AlN(0001), with NH2 on three in four of the top Al atoms and NH3 on the rest, C atom (bonded to 3 H and Ga; one of 3 alike) of intact adsorbed GaMe3, coverage 1.00 per nm²
functional: r2SCAN on r2SCAN+rVV10 geometries
remark: the slab has an unscreened polarization field
Bader charge of C (ground state): -0.38 e
Bader charge of C (with the core hole, counting its charge): -1.21 e
adsorbate's gain of Bader electrons with the core hole (which overstates the charge transfer): 0.11
range of the initial-state C 1s shifts over the like atoms (highest less lowest): 0.15 eV

gaseous isopropoxodimethylaluminium dimer ([AlMe2(OiPr)]2), C atom (bonded to 3 H and C; one of 4 alike), isolated molecule
functional: r2SCAN on r2SCAN+rVV10 geometries
Bader charge of C (ground state): 0.04 e
Bader charge of C (with the core hole, counting its charge): -1.11 e

gaseous (N,N'-diisopropylacetamidinato)copper dimer ([Cu(iPr-amd)]2), C atom (bonded to H, N and 2 C; one of 4 alike), isolated molecule
functional: r2SCAN on r2SCAN+rVV10 geometries
Bader charge of C (ground state): 0.45 e
Bader charge of C (with the core hole, counting its charge): -0.72 e

clean Ru(0001) surface, C atom (in C2H6Ga; bonded to 3 H and Ga; one of 2 alike) of the adsorbed product of the step GaMe3 → GaMe2* + Me*, coverage = 0.99/nm2
functional: r2SCAN on r2SCAN+rVV10 geometries
remark: the product may have lower forms
Bader charge of C (ground state): -0.42 e
Bader charge of C (with the core hole, counting its charge): -1.20 e
adsorbate's gain of Bader electrons with the core hole (which overstates the charge transfer): 0.61
range of the initial-state C 1s shifts over the like atoms (highest less lowest): 0.06 eV

gaseous (1,3-cyclohexadiene)(methylcyclopentadienyl)iridium (Ir(MeCp)(chd)), C atom (bonded to H, 2 C and Ir; C-C 1.44 Å, C-Ir 2.18 Å; one of 2 alike), gas phase, single molecule
functional: r2SCAN on r2SCAN+rVV10 geometries
Bader charge of C (ground state): -0.15 e
Bader charge of C (with the core hole, counting its charge): -1.19 e
range of the initial-state C 1s shifts over the like atoms (highest less lowest): 0.08 eV

α-cristobalite SiO2(101) with 4.9 single silanols per nm², C atom (in a molecule with no bond to the surface; bonded to 2 H, C and Ru; one of 2 alike) of intact adsorbed (2,4-dimethylpentadienyl)(ethylcyclopentadienyl)ruthenium, coverage 0.61 per nm²
functional: r2SCAN on r2SCAN+rVV10 geometries
Bader charge of C (ground state): -0.09 e
Bader charge of C (with the core hole, counting its charge): -1.15 e
adsorbate's gain of Bader electrons with the core hole (which overstates the charge transfer): 0.06
range of the initial-state C 1s shifts over the like atoms (highest less lowest): 0.14 eV

fluorinated (1̄11) surface of monoclinic HfO₂ with 18.3 F atoms per nm², C atom (bonded to 2 C and N) of intact adsorbed aniline, coverage = 0.76/nm2
functional: r2SCAN on r2SCAN+rVV10 geometries
remark: the surface is metastable, as it has a lower form; a bond of the surface opens
Bader charge of C (ground state): 0.18 e
Bader charge of C (with the core hole, counting its charge): -0.89 e
adsorbate's gain of Bader electrons with the core hole (which overstates the charge transfer): 0.11

clean W(110) surface, C atom (bonded to H and 2 C, and to 2 W of the surface; one of 2 alike) of intact adsorbed aniline, coverage = 0.88/nm2
functional: r2SCAN on r2SCAN+rVV10 geometries
Bader charge of C (ground state): -0.23 e
Bader charge of C (with the core hole, counting its charge): -1.23 e
adsorbate's gain of Bader electrons with the core hole (which overstates the charge transfer): 0.84
range of the initial-state C 1s shifts over the like atoms (highest less lowest): 0.13 eV

bare Ir(111), C atom (bonded to H, 2 C and Ru; one of 7 alike) of intact adsorbed Ru(EtCp)2, coverage 0.98 per nm²
functional: r2SCAN on r2SCAN+rVV10 geometries
remark: partly dissociated, with a bond stretched by over 18%; at best metastable, as a reacted form is lower
Bader charge of C (ground state): -0.06 e
Bader charge of C (with the core hole, counting its charge): -1.21 e
adsorbate's gain of Bader electrons with the core hole (which overstates the charge transfer): 0.59
range of the initial-state C 1s shifts over the like atoms (highest less lowest): 0.32 eV

gaseous tris(dimethylamido)(isopropyl)tin (Sn(iPr)(NMe2)3), C atom (bonded to H, 2 C and Sn), gas phase, single molecule
functional: r2SCAN on r2SCAN+rVV10 geometries
Bader charge of C (ground state): -0.27 e
Bader charge of C (with the core hole, counting its charge): -1.13 e

4H-SiC [P6₃mc, No. 186], S_{Si} center, 4H polytype, charge -2, on the Si site with 4 C at 1.88 to 1.89 Å, atom: C with 3 Si at 1.78 Å, 2.7 Å from the defect
functional: r2SCAN
Bader charge of C (ground state): -2.60 e
change in the Bader charge of C (from the perfect crystal): 0.13 e

clean Mo(110) surface, C atom (in C12H11Mo; bonded to 2 C and Mo, and to 2 Mo of the surface) of reacted Mo(C6H6)2 (split into C12H11Mo (on Mo) and H (on Mo)), coverage = 0.89/nm2
functional: r2SCAN on r2SCAN+rVV10 geometries
remark: other products may be lower
Bader charge of C (ground state): -0.36 e
Bader charge of C (with the core hole, counting its charge): -1.23 e
adsorbate's gain of Bader electrons with the core hole (which overstates the charge transfer): 0.92

gaseous methylaluminium (AlMe), C atom (bonded to 3 H and Al), isolated molecule
functional: r2SCAN on r2SCAN+rVV10 geometries
Bader charge of C (ground state): -0.76 e
Bader charge of C (with the core hole, counting its charge): -1.38 e

bare C54-TiSi2(001), C atom (in C2H5; bonded to 3 H and C, and to Ti of the surface) of reacted GaEt3 (split into C4H10Ga (on Si and Ti) and C2H5 (on Si and Ti)), coverage 0.64 per nm²
functional: r2SCAN on r2SCAN+rVV10 geometries
remark: the thin slab distorts; the surface is metastable, as it has a lower form; other products may be lower
Bader charge of C (ground state): -0.09 e
Bader charge of C (with the core hole, counting its charge): -1.16 e
adsorbate's gain of Bader electrons with the core hole (which overstates the charge transfer): 0.44

O-terminated TiN(111) (1 ML of O on the sites of the next N layer, with H on one third of the O atoms), C atom (bonded to 3 H and C; one of 3 alike) of intact adsorbed AlEt3, coverage = 1.08/nm2
functional: r2SCAN on r2SCAN+rVV10 geometries
remark: an idealized termination; the hole is probably overscreened in this small cell
Bader charge of C (with the core hole, counting its charge): -1.08 e
adsorbate's gain of Bader electrons with the core hole (which overstates the charge transfer): 0.18

CoSi₂(111) without adsorbates, its outer trilayer consisting of one Co plane between two Si planes, C atom (bonded to H, 2 C and Zr; one of 5 alike) of intact adsorbed ZrCp(NMe2)3, coverage = 0.91/nm2
functional: r2SCAN on r2SCAN+rVV10 geometries
Bader charge of C (ground state): -0.14 e
range of the initial-state C 1s shifts over the like atoms (highest less lowest): 0.07 eV